DFT results

## 4H-SiC, silicon-site silver (Ag_Si), on the hexagonal site of Si, net spin 2 μB at charge -1 and 1 μB at charge -2
r2SCAN meta-GGA results
remark: the spin is unsure; such energies were too low in their lab check
vertical emission energy for radiative capture of an electron by the defect in charge state -1: 0.66 eV
vertical photoionization energy for electron emission from charge state -2: 1.14 eV
classical (Franck-Condon) emission energy for radiative hole capture at charge -2: 1.47 eV
E_abs for hole photoemission to the valence band from q = -1 (vertical): 1.95 eV

## wurtzite GaN [P63mc], Mo on Ga's site, net spin 0 μB at charge +3 and 1 μB at charge +2
HSE06 hybrid DFT results
remark: such energies were too low in their lab check
vertical emission energy for radiative capture of an electron by the defect in charge state +3: 1.73 eV
vertical photoionization energy for electron emission from charge state +2: 2.99 eV
classical (Franck-Condon) emission energy for radiative hole capture at charge +2: 0.23 eV
E_abs for hole photoemission to the valence band from q = +3 (vertical): 1.48 eV

## α-quartz SiO2, silicon-site boron (B_Si), net spin 2 μB at charge +1 and 1 μB at charge 0, in a metastable form at charge +1
r2SCAN meta-GGA results
remark: the same atoms are lower as another defect; one charge would lose its carrier to a band; such energies were too low in their lab check
vertical emission energy for radiative capture of an electron by the defect in charge state +1: 6.09 eV
E_abs for hole photoemission to the valence band from q = +1 (vertical): 0.52 eV

## monoclinic HfO2 [P21/c], Rh on Hf's site, net spin 1 μB at charge -4 and 0 μB at charge -5
r2SCAN meta-GGA results
remark: one charge is never the lowest (negative U); the host also self-traps holes; such energies were too low in their lab check
classical (Franck-Condon) emission energy for radiative hole capture at charge -5: 3.16 eV

## InGaZnO4 [P2/m, No. 10], oxygen-site phosphorus (P_O), with its cations ordered, on the O site with 3 In + 1 Zn neighbours at a mean 2.12 Å, net spin 1 μB at charge +4 and 0 μB at charge +3
DD-r2SCAN results
remark: it has rearranged away from the named sites; one charge is never the lowest (negative U); an unsure charge correction; such values missed their lab check
vertical emission energy for radiative capture of an electron by the defect in charge state +4: 0.47 eV
vertical photoionization energy for electron emission from charge state +3: 2.90 eV
classical (Franck-Condon) emission energy for radiative hole capture at charge +3: 1.18 eV
E_abs for hole photoemission to the valence band from q = +4 (vertical): 3.62 eV

## beta-Si3N4, nitrogen interstitial (N_i), net spin 1 μB at charge 0 and 0 μB at charge -1, in a metastable form at charge -1
DD-r2SCAN results
remark: such values missed their lab check
vertical emission energy for radiative capture of an electron by the defect in charge state 0: 2.48 eV
vertical photoionization energy for electron emission from charge state -1: 4.54 eV
classical (Franck-Condon) emission energy for radiative hole capture at charge -1: 2.41 eV
E_abs for hole photoemission to the valence band from q = 0 (vertical): 4.47 eV

## zincblende SiGe [F-43m, No. 216], vacancy-fluorine pair (Vac_Si–F_i), an ordered alloy, net spin 0 μB at charge +1 and 1 μB at charge 0
DD-r2SCAN results
remark: the same atoms are lower as another defect; such values missed their lab check
vertical emission energy for radiative capture of an electron by the defect in charge state +1: 0.69 eV
vertical photoionization energy for electron emission from charge state 0: 1.00 eV
classical (Franck-Condon) emission energy for radiative hole capture at charge 0: 0.10 eV
E_abs for hole photoemission to the valence band from q = +1 (vertical): 0.41 eV

## Si, germanium-hydrogen pair (Ge_Si–H_i), net spin 1 μB at charge 0 and 0 μB at charge -1, in a metastable form at charge 0
HSE06 hybrid DFT results
remark: one charge is never the lowest (negative U); such energies were too low in their lab check
vertical emission energy for radiative capture of an electron by the defect in charge state 0: 0.57 eV
vertical photoionization energy for electron emission from charge state -1: 0.84 eV
classical (Franck-Condon) emission energy for radiative hole capture at charge -1: 0.30 eV
E_abs for hole photoemission to the valence band from q = 0 (vertical): 0.57 eV

## bixbyite In2O3, indium vacancy defect (Vac_In), on the In site with 6 O neighbours at a mean 2.19 Å, net spin 2 μB at charge +1 and 1 μB at charge 0
r2SCAN meta-GGA results
remark: the same atoms are lower as another defect; such energies were too low in their lab check
vertical emission energy for radiative capture of an electron by the defect in charge state +1: 0.95 eV

## monoclinic ZrO2 [P21/c], vacancy of Zr, net spin 1 μB at charge -3 and 0 μB at charge -4
DD-r2SCAN results
remark: one charge is never the lowest (negative U); such values missed their lab check
vertical emission energy for radiative capture of an electron by the defect in charge state -3: 2.10 eV
vertical photoionization energy for electron emission from charge state -4: 5.23 eV

## α-Al2O3 [R-3c], Ir on Al's site, net spin 1 μB at charge +1 and 0 μB at charge 0
HSE06 hybrid DFT results
remark: such energies were too low in their lab check
vertical emission energy for radiative capture of an electron by the defect in charge state +1: 4.73 eV
vertical photoionization energy for electron emission from charge state 0: 6.72 eV
classical (Franck-Condon) emission energy for radiative hole capture at charge 0: 1.39 eV
E_abs for hole photoemission to the valence band from q = +1 (vertical): 3.38 eV

## β-Ga2O3 [C2/m, No. 12], carbon interstitial (C_i), net spin 1 μB at charge +3 and 0 μB at charge +2, in a metastable form at charge +2
DD-r2SCAN results
remark: one charge is never the lowest (negative U); a lower electronic state was found; such values missed their lab check
vertical emission energy for radiative capture of an electron by the defect in charge state +3: 0.24 eV
vertical photoionization energy for electron emission from charge state +2: 4.84 eV